At the r2SCAN+rVV10 level, the etch step SF6(g) → F (on 1 Ti) + SF5 (on 1 O) (SF6 breaking its S-F bond) on clean TiO$_{2}$(110) (rutile) (1.15 nm² cell) (remark: its electronic state is in doubt; sensitive to the slab's thickness; the saddle may be that of another motion) shows a Bader charge of the reacting Ti atom at the transition state of 2.40 e, a Bader charge of the reacting O atom at the transition state of -1.05 e, a Bader charge of the reacting S atom at the transition state of 3.45 e and a Bader charge of the reacting F atom at the transition state of -0.62 e.